With ωB97M-V//r2SCAN+rVV10, we obtain for the reaction O-H* + Co(acac)2 → O-Co(acac)* + Hacac (first ligand exchange) on silanol-terminated SiO2(101) in the α-cristobalite structure, α_OH = 4.9 OH/nm² (single silanols only) (surface cell area 1.63 nm²) (remark: not checked against measurements) an energy of desorption of the gaseous product of 1.18 eV.